DFT results

Q: What does N12 give for SiGe2Sb3Te9 (Cm)?
A: The calculated bandgap energy is 0.00 eV.